Relaxed structures from a DFT study of Al on Si's site next to Ti on Si's site in Si3N4 (P63/m)

They can include metastable forms, forms that only their symmetry keeps from distorting, and reference structures, such as a clean host or a free molecule. Many lattices were held, and may come from another functional. Learned potentials proposed many of the starting structures, and made any amorphous part.

A supercell with the defect (1 Al, 96 N, 70 Si and 1 Ti atoms, net moment 1 μB), relaxed in HSE06:
168
Lattice="0 -13.173 0 11.4082 -6.5865 0 -3.8027 6.5865 11.6245" pbc="T T T"
N 8.631 -15.358 0.722
Si 5.48 -14.663 0.727
Si 10.016 -14.312 0.718
N 5.231 -12.962 0.723
N 8.999 -11.192 0.72
Si 7.416 -10.495 0.722
N -0.018 -8.76 0.726
N 7.618 -8.78 0.726
N 4.822 -8.708 0.739
Si 1.583 -8.119 0.732
Si 9.214 -8.111 0.727
Si 6.25 -7.734 0.736
N 1.412 -6.39 0.723
N 9.036 -6.381 0.732
N 5.194 -4.672 0.729
Si 3.613 -4.002 0.731
N 0.961 -2.225 0.729
N 3.881 -2.249 0.745
Al 2.369 -1.092 0.747
Si -0.249 -10.469 0.771
N 1.316 -11.137 0.895
N 10.343 -17.553 2.218
Si 7.839 -15.864 2.179
N 6.26 -15.136 2.181
N 9.983 -13.377 2.17
Si 5.172 -12 2.177
Si 9.819 -11.652 2.17
N 6.586 -10.991 2.164
N 3.806 -10.947 2.195
Si 4.017 -9.237 2.183
N 10.023 -8.567 2.192
N 2.427 -8.544 2.185
N 6.226 -6.797 2.195
Si 1.371 -5.445 2.18
Si 8.981 -5.441 2.193
Si 6.024 -5.083 2.19
N 0 -4.408 2.196
N 2.792 -4.437 2.177
N 7.602 -4.398 2.178
Si 0.203 -2.686 2.175
N 2.41 -13.305 2.286
Si 2.205 -11.619 2.271
N 3.802 -2.192 3.544
N 8.626 -15.352 3.63
Si 5.405 -14.679 3.62
Si 10.024 -14.326 3.619
N 5.221 -12.96 3.626
N 8.973 -11.205 3.611
Si 7.39 -10.5 3.62
N -0.005 -8.774 3.635
N 7.605 -8.787 3.641
N 4.818 -8.747 3.64
Si 1.589 -8.11 3.638
Si 9.195 -8.113 3.639
Si 6.231 -7.745 3.644
N 1.411 -6.384 3.635
N 9.014 -6.386 3.645
N 5.177 -4.62 3.63
Si 3.592 -3.921 3.625
N 1.021 -2.185 3.637
Si 2.401 -1.128 3.645
N 1.365 -11.161 3.713
Si -0.224 -10.487 3.661
Si 5.179 -12.016 5.081
Si 2.206 -11.654 5.127
N 3.799 -10.978 5.1
N 6.576 -10.992 5.068
Si 4.01 -9.261 5.088
N 2.426 -8.554 5.091
N -1.407 -6.793 5.065
N 6.199 -6.791 5.09
Si 1.377 -5.431 5.082
Si 8.982 -5.433 5.095
Si -1.594 -5.068 5.052
Si 6.013 -5.069 5.085
N -0.003 -4.393 5.083
N 2.783 -4.405 5.076
N 7.601 -4.393 5.078
Si 0.212 -2.677 5.087
Si 7.814 -2.679 5.077
N -1.374 -1.972 5.091
N 6.224 -1.973 5.072
N 2.394 -0.209 5.117
N -1.033 2.184 5.11
N 8.62 -15.351 6.525
N 5.211 -12.97 6.531
N 8.966 -11.209 6.482
Si 7.385 -10.496 6.519
N 4.816 -8.756 6.539
N 7.604 -8.78 6.539
Si 1.592 -8.104 6.54
Si 9.197 -8.109 6.541
Si -1.386 -7.744 6.514
Si 6.222 -7.742 6.54
N 1.416 -6.378 6.536
N 9.017 -6.382 6.546
N 5.177 -4.613 6.531
Si 3.592 -3.912 6.531
N 1.018 -2.18 6.545
N 3.803 -2.198 6.51
Si 5.395 -1.52 6.529
N 1.366 -11.208 6.571
Si -0.214 -10.499 6.556
N 0 -8.782 6.556
Si 2.419 -1.159 6.551
Si -1.602 -5.066 7.925
Si 5.168 -12.02 7.981
N 3.79 -10.979 7.998
N 6.535 -10.966 7.958
Si 4.013 -9.267 7.987
N 2.425 -8.56 7.993
N -1.407 -6.797 7.952
N 6.187 -6.785 7.986
Si 1.382 -5.427 7.987
Si 6.021 -5.06 7.979
N -0.004 -4.392 7.983
N 2.786 -4.404 7.986
N 7.613 -4.395 7.976
Si 0.208 -2.674 7.995
Si 7.818 -2.678 7.982
N -1.375 -1.966 7.992
N 6.231 -1.973 7.978
N 2.41 -0.205 7.998
Si -2.418 1.151 7.999
Si 2.207 1.515 8.008
N -1.016 2.179 8.012
N -2.491 -4.534 9.272
Si 7.348 -10.462 9.401
N 4.824 -8.766 9.438
N 7.585 -8.754 9.445
Si 1.606 -8.097 9.445
Si -1.395 -7.737 9.416
Si 6.21 -7.721 9.44
N 1.439 -6.377 9.439
N 5.194 -4.606 9.427
Si 3.612 -3.91 9.431
N 3.812 -2.196 9.426
N 1.019 -2.138 9.437
Si -2.218 -1.532 9.442
Si 5.402 -1.52 9.435
Si 2.44 -1.153 9.444
N -2.382 0.197 9.45
N 5.226 0.208 9.438
N -2.785 4.397 9.432
N 0.01 -8.786 9.51
N 1.381 1.96 9.465
Si -0.202 2.662 9.46
N -1.393 -6.775 10.801
Si 5.209 -12.025 10.898
N 3.821 -10.985 10.899
N 6.61 -10.993 10.898
Si 4.035 -9.275 10.891
N 2.453 -8.553 10.892
N 6.17 -6.782 10.892
Si 1.435 -5.422 10.89
Si 6.014 -5.057 10.886
Ti -1.633 -4.965 10.888
N 2.85 -4.43 10.889
N 7.606 -4.404 10.874
N 0.134 -4.33 10.903
Si 7.813 -2.682 10.902
Si 0.246 -2.632 10.903
N -1.39 -2.018 10.9
N 6.225 -1.975 10.885
N 2.429 -0.213 10.899
Si -2.431 1.146 10.898
Si 2.237 1.502 10.9
N -1.011 2.158 10.906
